Computed values

## amorphous In-Ga-Zn oxide (In:Ga:Zn = 3:1:1), O atom (bonded to 2 In and 2 Zn; 3.47 Å from the defect) at interstitial H (charge +1; as a hydroxyl; nearest metals In at 2.6 Å, In at 2.6 Å, In at 2.6 Å, Ga at 2.7 Å and In at 2.8 Å)
HSE06 on r2SCAN geometries results
remark: such values missed their lab check; a learned potential made the glass; includes a lasting rearrangement of the glass
nuclear quadrupole coupling constant C_Q of ¹⁷O: 2.01 MHz

## hydroxylated monoclinic ZrO2(-111), with 4.5 bridging OH per nm², C atom (bonded to 3 H and N; one of 4 alike) of intact adsorbed Hf(NEtMe)4, coverage 0.75 per nm²
HSE06 ΔSCF on r2SCAN+rVV10 geometries results
remark: its lab check passed, but had no case like this; at best metastable, as a reacted form is lower; a bond of the surface opens
C 1s binding energy (referenced to the vacuum level of the adsorbate-free surface, calibrated to one measured line): 289.60 eV

## AlN:Ga,La (16.7 and 16.7 cat%, respectively), layered hexagonal structure with the layers fixed flat, fully relaxed Al₃₂Ga₈La₈N₄₈ supercell, one special quasi-random structure
r2SCAN+rVV10 results
effective coordination of N atoms: 3.6
d_mean(N), bond length: 1.963 Å

## amorphous In-Ga-Zn-O (In:Ga:Zn = 5:1:3), O atom (bonded to 3 In and 1 Zn at 2.04 to 2.26 Å), non-defective cell, melt-quench realization 5
r²SCAN results
remark: such values missed their lab check; a learned potential made the glass
nuclear quadrupole coupling constant C_Q of ¹⁷O: 1.61 MHz
EFG asymmetry parameter η: 0.70

## amorphous In-Ga-Zn-O (In:Ga:Zn = 3:2:1), O atom (neighbours Zn at 2.08 Å (which has 4 O), In at 2.15 Å (6 O), In at 2.18 Å (6 O), In at 2.23 Å (6 O); 2.7 Å from the defect) at an O vacancy (charge +2; the missing O was bonded to 1 Ga and 3 Zn; nearest metals Zn at 2.4 Å, Zn at 2.5 Å, Zn at 2.6 Å, Ga at 2.7 Å and In at 3.1 Å)
r2SCAN with a full core hole results
remark: such values missed their lab check; a learned potential made the glass
shift in the O K-edge absorption threshold with respect to the same atom without the defect: 0.16 eV
E_centroid(with defect) − E_centroid(without defect) for the same atom's O K-edge absorption: -0.13 eV

## reaction Ru(tmm)(CO)3* → Ru(CO)3* + tmm* on Al-terminated RuAl(100) precovered with 5.0 C2H5 per nm², 1.61 nm² cell, tmm: trimethylenemethane
rev-vdW-DF2 results
remark: this method missed its lab check on clean surfaces' barriers; DFT didn't follow the whole path; it binds differently on the clean surface; the clean surface's value is doubtful
ΔΔE_TS (covered − clean, each vs. gas phase): 2.62 eV

## the gas-phase abstraction RhH(CO)4 + NH2 → Rh(CO)4 + NH3
ωB97M-V//ωB97X-D3(BJ) results
remark: this method missed its lab check on transition metals' reaction enthalpies
H(products) − H(reactants) at 298 K: -159.0 kJ mol⁻¹
ΔrG(100 °C, 1 bar): -160.2 kJ mol⁻¹
ΔrG(200 °C, 1 bar): -160.3 kJ mol⁻¹
ΔrG(300 °C, 1 bar): -160.2 kJ mol⁻¹
ΔrG(400 °C, 1 bar): -159.9 kJ mol⁻¹

## Ce-doped antipolar orthorhombic Pbca Hf₀.₅Zr₀.₅O₂ with 12.5% of the cation sites occupied by Ce, Hf₁₄Zr₁₄Ce₄O₆₄ SQS supercell, one configuration, matched to the polar phase's (111) plane at -2% biaxial strain, own lowest-energy orientation
LDA results
remark: not checked against measurements
ΔE vs. polar Pca21 film: -9.4 meV per formula unit